{"compound": "InGaZnO₄ (amorphous, quench rate = 270 K/ps)", "system": "Zn atom (neighbours O at 1.92, 1.97 and 1.98 Å; nearest metal Zn at 2.82 Å; 2.09 Å from the defect) at an O vacancy (charge +1; the missing O was bonded to 1 In, 1 Ga and 2 Zn; nearest metals Ga at 1.6 Å, Zn at 2.1 Å, In at 2.3 Å, Zn at 2.7 Å and Ga at 3.4 Å)", "method": "HSE06 on r2SCAN geometries", "remark": "not checked against measurements; a learned potential made the glass; the structure isn't a minimum in HSE06; the isotropic part lacks core polarization; this form is never the stable one in HSE06", "Fermi contact term a_iso for ⁶⁷Zn [MHz]": 106, "smallest-magnitude principal value of the ⁶⁷Zn hyperfine tensor [MHz]": 98.0, "⁶⁷Zn hyperfine principal value (intermediate in magnitude) [MHz]": 99.0, "principal ⁶⁷Zn hyperfine coupling constant of largest magnitude [MHz]": 120}